Li₄In₃Ga in P4/mmm; DFT-PBEsol; lowest optical phonon at the zone centre (negative if imaginary): 50.53 cm⁻¹
Cu₄Sn₂Se₃STe₂ in P1; DFT-r2SCAN; lowest optical phonon at the zone centre (negative if imaginary): 37.29 cm⁻¹
BaSr₂ZrAl₂O₉ in P-3m1; DFT-r2SCAN; lowest optical phonon at the zone centre (negative if imaginary): 109.3 cm⁻¹
NaGeAs in P6₃mc; PET-OMAD-S (machine-learned potential); lowest optical phonon at the zone centre (negative if imaginary): 40.40 cm⁻¹
TiCr₂Mn in F-43m; optB88-vdW; lowest optical phonon at the zone centre (negative if imaginary): 252.7 cm⁻¹
PtAlGe in F-43m; DFT-HSE06; lowest optical phonon at the zone centre (negative if imaginary): 169.6 cm⁻¹
RbCd₄P₂As in R-3m; DFT-PBEsol; lowest optical phonon at the zone centre (negative if imaginary): 35.74 cm⁻¹
SrAl2S4 in I422; DFT-PBEsol; lowest optical phonon at the zone centre (negative if imaginary): 60.91 cm⁻¹; mean electronic relative permittivity: 4.851; mean lattice thermal conductivity at 300 K: 3.758 W/(m K); lattice thermal conductivity across the c axis at 300 K: 1.899 W/(m K); lattice thermal conductivity along the c axis at 300 K: 7.475 W/(m K); mean lattice thermal conductivity at 300 K with a single isotope of each element: 3.785 W/(m K)
NaScPb₂O₆ in R3, -0.5% biaxial strain in the (10-10) plane; DFT-r2SCAN; lowest optical phonon at the zone centre (negative if imaginary): 124.8 cm⁻¹; mean electronic relative permittivity: 5.587; long-wavelength refractive index (mean over directions): 2.364
Mg₂SiSn in I4/mmm; DFT-PBEsol; lowest optical phonon at the zone centre (negative if imaginary): 88.10 cm⁻¹
H₄GeNCl₃ in R3, at 1 GPa; DFT (LDA); lowest optical phonon at the zone centre (negative if imaginary): 62.56 cm⁻¹
L12 TaRh₃, -1.2% uniaxial strain along [001]; DFT-r2SCAN; lowest optical phonon at the zone centre (negative if imaginary): 125.3 cm⁻¹